| formula | space group | system | theory | calculated band gap [eV] | lab value |
|---|---|---|---|---|---|
| LiBiSeTe | Pmn21 | (100) surface, 6.7 Å film | DFT (LDA) | 0.61 | - |
| Ti2SiGe | Cmmm | - | DFT-PBE | 0.00 | - |
| ordered In₀.₅Al₀.₅N | P3m1 | - | revPBE+D3(BJ) | 0.98 | In0.5Al0.5N (alloy, wurtzite, P63mc): optical gap 2.56 eV (film, sputtered on sapphire, degenerate n-type 10^20-10^21 cm-3, Burstein-Moss shifted) |
| MgCdSSe | P3m1 | (112̄0) surface, 4.2 Å film | HSE06@PBE | 3.60 | - |
| Ti₂ZrTaGe₄Si₄ | C222 | - | LAK | 0.00 | - |
| Cs₂PtBr₆ (cesium hexabromoplatinate) | - | (110)-cut slab, about 8 Å thick | DFT-PBEsol | 1.64 | - |
| MgFeF4 | Cmmm | (100) surface, 6.7 Å film | HSEsol | 3.59 | - |
| ScNbP₂Br₂ | Pm | isolated sheet, 3 layers | PBE+D3(BJ) | 0.79 | - |